DFT results

Formula, Symmetry, Theory, ΔH_mix relative to Sr2AsH (P4/mmm) and Ca2AsH (P4/mmm) [meV per atom]
SrCaAsH, Pmmm, MACE-MPA-0 (machine-learned potential), 23.90